DFT-r2SCAN predicts that InPt2Sn (Pmmn, No. 59) has a modulus of elasticity in shear of 40.5 GPa, a Young's modulus E of 111 GPa, a negative ratio of transverse to axial strain of 0.37, a D_calc of 12.8 g/cm3, a bulk modulus under hydrostatic loading of 136 GPa and an elastic anisotropy (universal index) of 3.0.